Calculated properties

## Na2K3Br5 (C2/m)
HSE12s results
calculated smallest valence-to-conduction band gap at the same k-point: 5.485 eV

## C2F4 (P21/c)
HSE06+D3 results
calculated smallest valence-to-conduction band gap at the same k-point: 6.480 eV

## SrAl2Te4 (Cccm)
HSE12 results
calculated smallest valence-to-conduction band gap at the same k-point: 2.618 eV

## ordered Cd0.25Hg0.25Zn0.5Te (P3m1)
HSE06 results
calculated smallest valence-to-conduction band gap at the same k-point: 1.113 eV

## RbK2LaBr6 (R3)
HSE06 results
calculated smallest valence-to-conduction band gap at the same k-point: 5.910 eV

## RbCsCaH4 (I4mm)
PBEsol results
calculated smallest valence-to-conduction band gap at the same k-point: 2.897 eV

## AgInTe2 (I-42m), +1% biaxial strain in the (110) plane
HSE06 results
calculated smallest valence-to-conduction band gap at the same k-point: 1.690 eV
lab value: unstrained AgInTe2 (I-42d): smallest direct gap = 1.12 eV (300 K, absorption)

## K2Tl3InCl6 (C2)
DD-RSH-CAM+SOC results
calculated smallest valence-to-conduction band gap at the same k-point: 4.287 eV

## Sr2YAlAg2Se6 (Cm)
HSE06 results
calculated smallest valence-to-conduction band gap at the same k-point: 1.487 eV

## MgCdZnO3 (P3m1), +1.5% uniaxial deformation along [1-100]
HSE06 results
calculated smallest valence-to-conduction band gap at the same k-point: 1.985 eV

## Cs2Ca2SbBi (P4mm)
AK13 results
calculated smallest valence-to-conduction band gap at the same k-point: 2.784 eV

## Pb4CdSTe4 (R3m)
r2SCAN results
calculated smallest valence-to-conduction band gap at the same k-point: 0.986 eV